First-principles data

Task: estimate the PET-OMat-S (machine-learned potential) result for LiBSiO4 (I-4).
Answer: lowest q = 0 optical phonon frequency ν_opt (minus sign if imaginary) 254.8 cm^-1, lattice thermal conductivity (κ_xx + κ_yy + κ_zz)/3 at room temperature 21.35 W/(m K), in-plane (⊥ c) lattice thermal conductivity at room temperature 21.76 W/(m K), phonon thermal conductivity along the c-axis at room temperature 20.53 W/(m K) and mean κ_lat of the monoisotopic crystal at room temperature 21.75 W/(m K)

Task: estimate the rSCAN result for Al2AsInP2 (I-4m2) (remark: doubtful: it includes the strain energy of another functional's geometry).
Answer: formation enthalpy -0.59 eV atom⁻¹

Q: What does r2SCAN give for D022 Al3Hf?
A: The basal-plane ρλ is 14.85 10⁻¹⁶ Ω m² and the ρλ along the c-axis is 15.74 10⁻¹⁶ Ω m².

Task: estimate the PBEsol result for AlC2InTi6 (Fm-3m).
Answer: volumetric mass density 5.187 g/cm^3, mean distance to the closest neighbouring atom 2.258 Å, lattice parameter a 8.340 Å, average distance between Al and its 12 nearest neighbours 2.949 Å and average distance between In and its 12 nearest neighbours 2.949 Å

Q: What does PBE give for Pd3Ru (Pm-3m)?
A: The polycrystalline P-wave velocity is 5.180 km/s, the transverse elastic wave velocity in the polycrystal is 2.694 km/s and the Debye temperature derived from elastic moduli is 365.0 K.

Task: estimate the PBE result for zinc-blende AlSb (+3% uniaxial strain along [001]).
Answer: energy difference ΔE with respect to the unstrained lattice 4.894 meV atom⁻¹ and tension-positive uniaxial stress 1.762 GPa

Task: estimate the PBEsol result for fluorite CdF2 (at 10 GPa).
Answer: m_e* 0.38 m₀
In experiments on CdF2 (Fm-3m) at ambient pressure, the electron mass is 0.4 m_e.

Q: What does PBEsol give for zinc-blende AlAs (at 0.5 GPa)?
A: The hole conductivity effective mass (directional harmonic mean) is 0.234 m₀.